## HI₂Tl (I4/mcm, #140)
MACE-MPA-0 (machine-learned potential) results
highest phonon frequency at q = 0 for the cell used in the calculation: 754.4 cm⁻¹